CaGaAlSe$_4$ in I$\bar{4}$ by r2SCAN+rVV10 => density 4.17 g/cm³, energy above competing phases 48 meV/atom, cohesive energy 4.07 eV/atom
RuGa$_{12}$ in Im$\bar{3}$m by r2SCAN => density 6.95 g/cm³, energy above competing phases 69 meV/atom, cohesive energy 3.16 eV/atom, states at Fermi level 0.27 per eV per atom
Rb$_2$SnAs$_2$O$_6$ in P$\bar{3}$m1 by r2SCAN+rVV10 => density 4.97 g/cm³, energy above competing phases 14 meV/atom, cohesive energy 4.32 eV/atom
La$_3$GeN in Pm$\bar{3}$m by r2SCAN+rVV10 => density 6.65 g/cm³, energy above competing phases 38 meV/atom, cohesive energy 5.37 eV/atom, states at Fermi level 0.60 per eV per atom
YMgGa3 in I-4m2 by r2SCAN => density 5.44 g/cm³, energy above competing phases 67 meV/atom, cohesive energy 3.34 eV/atom, states at Fermi level 0.48 per eV per atom
MgFe$_2$Mo$_2$O$_8$Cl$_2$ in C2/m by r2SCAN+U => density 3.48 g/cm³, energy above competing phases 17 meV/atom
RbIrS$_2$ in R$\bar{3}$m by r2SCAN+rVV10 => density 6.83 g/cm³, energy above competing phases -45 meV/atom, cohesive energy 4.47 eV/atom
AgCu3V4O12 in Im-3 by r2SCAN+U => density 6.00 g/cm³, energy above competing phases 62 meV/atom, states at Fermi level 0.07 per eV per atom
paralaurionite (Pb(OH)Cl) by r2SCAN+rVV10 => density 6.25 g/cm³, energy above competing phases -32 meV/atom, cohesive energy 3.73 eV/atom [measured: density = 6.05 g/cm³ (paralaurionite, single crystal, 288 K, specific gravity)]
BaCu(SeO$_3$)$_2$ in C2/c by r2SCAN+U => density 4.54 g/cm³, energy above competing phases -11 meV/atom
Sc$_3$ZrO in Cm by r2SCAN => density 4.19 g/cm³, energy above competing phases 34 meV/atom, cohesive energy 5.38 eV/atom, states at Fermi level 0.59 per eV per atom
SrAl4 in I4/mmm by r2SCAN => density 2.92 g/cm³, energy above competing phases -68 meV/atom, cohesive energy 3.49 eV/atom, states at Fermi level 0.25 per eV per atom [measured: density = 2.948 g/cm³ (X-ray density)]
TlCu$_4$Se$_3$ in P4/mmm by r2SCAN => density 7.44 g/cm³, energy above competing phases 18 meV/atom, cohesive energy 3.40 eV/atom, states at Fermi level 0.35 per eV per atom
Cu$_2$MgSiSe$_3$S in Cm by r2SCAN+rVV10 => density 4.48 g/cm³, energy above competing phases 26 meV/atom, cohesive energy 3.94 eV/atom
Mg6Cd3In in P21/m by r2SCAN => density 4.61 g/cm³, energy above competing phases 17 meV/atom, cohesive energy 1.68 eV/atom, states at Fermi level 0.31 per eV per atom
Ti$_6$N$_5$ in C2/m by PBEsol => density 5.33 g/cm³, energy above competing phases -37 meV/atom, states at Fermi level 0.44 per eV per atom
Mo3Zn3N in Fd-3m by HSE06 => density 9.32 g/cm³, energy above competing phases 2 meV/atom
Pd$_3$AgBi in Cm by r2SCAN+rVV10 => density 12.37 g/cm³, energy above competing phases 42 meV/atom, cohesive energy 3.98 eV/atom, states at Fermi level 0.40 per eV per atom
Pt3Bi4Te2 in P31m by r2SCAN+rVV10 => density 11.73 g/cm³, energy above competing phases 26 meV/atom, cohesive energy 4.00 eV/atom, states at Fermi level 0.38 per eV per atom
Bi$_2$SbSe$_4$ in C2/m by r2SCAN+rVV10 => density 6.75 g/cm³, energy above competing phases 129 meV/atom, cohesive energy 2.92 eV/atom, states at Fermi level 0.28 per eV per atom
hexagonal Zn$_3$Cu$_2$Ce in P6/mmm by r2SCAN => density 7.83 g/cm³, energy above competing phases -38 meV/atom, cohesive energy 2.99 eV/atom, states at Fermi level 0.62 per eV per atom
Li6Au2Zn in P-3m1 by r2SCAN => density 6.15 g/cm³, cohesive energy 2.32 eV/atom, states at Fermi level 0.329 per eV per atom
Hf$_2$GeN in P6$_3$/mmc by r2SCAN => density 12.13 g/cm³, energy above competing phases 119 meV/atom, cohesive energy 6.53 eV/atom, states at Fermi level 0.34 per eV per atom
Mg$_2$Ni$_2$Sn in Immm by r2SCAN+rVV10 => density 5.77 g/cm³, energy above competing phases 59 meV/atom, cohesive energy 3.56 eV/atom, states at Fermi level 0.42 per eV per atom
CaCd$_2$P$_2$ in P$\bar{3}$m1 by r2SCAN => density 4.85 g/cm³, energy above competing phases -102 meV/atom, cohesive energy 2.93 eV/atom [measured: density = 4.87 g/cm³ (CaAl2Si2 type, X-ray density, X-ray diffraction)]
Nd2CoN3 in Immm by r2SCAN => density 7.73 g/cm³, energy above competing phases -14 meV/atom, states at Fermi level 0.21 per eV per atom
K2Zn3SiAs4 in C222 by r2SCAN => density 4.29 g/cm³, energy above competing phases 30 meV/atom, cohesive energy 2.67 eV/atom
Ti5Se4 in I4/m by r2SCAN => density 5.55 g/cm³, energy above competing phases -16 meV/atom, cohesive energy 4.90 eV/atom, states at Fermi level 0.48 per eV per atom
CaLaMnNbO$_6$ in Pc by r2SCAN+U => density 5.48 g/cm³, energy above competing phases -14 meV/atom
Y5Si3H in P63/mcm by r2SCAN => density 4.52 g/cm³, energy above competing phases 6 meV/atom, cohesive energy 4.90 eV/atom, states at Fermi level 0.47 per eV per atom
ZrPt$_8$ in I4/mmm by r2SCAN => density 19.39 g/cm³, energy above competing phases -35 meV/atom, cohesive energy 6.23 eV/atom, states at Fermi level 0.93 per eV per atom
CrTiO$_4$ in P2$_1$/c by r2SCAN+U => density 4.55 g/cm³, energy above competing phases 50 meV/atom, states at Fermi level 0.06 per eV per atom